Task: estimate the ωB97M-V//r2SCAN+rVV10 result for the etch step (*O)2Si(OH)2 + HF(g) → (*O)2SiF(OH) + H2O(g) (HF replacing OH) on amorphous SiO2 slab with an areal density of 4.1 OH per nm² (at a site where one Si atom starts bonded to O at 1.60, O at 1.63, O at 1.64, O at 1.64 Å, 1.45 nm² cell) (remark: r2SCAN+rVV10 missed its lab check on barriers; one patch of a glass that a learned potential made; one site of one small amorphous model; the surface is metastable, as it has a lower form).
Answer: Ea from the adsorbed state 0.89 eV, saddle-point energy relative to the separated reactants 0.35 eV and backward barrier from the adsorbed product state 0.75 eV

Task: estimate the ωB97M-V//r2SCAN+rVV10 result for the etch step (*Si)GeH2Cl → *SiCl + GeH2(g) (GeH2 leaving) on Si(111) with every top Si atom bearing a single H (1.15 nm² cell) (remark: r2SCAN+rVV10 missed its lab check on barriers; the products lie above the transition state; the saddle covers only part of the step).
Answer: forward activation energy 1.75 eV and overall barrier including desorption (largest rise from any state to a later one) 1.76 eV